Computed values

crystal & space group & method & energy of formation [eV/atom] \\
\hline
NaLi$_{3}$S$_{2}$O$_{8}$ & R$\bar{3}$m & HSE & -1.8 \\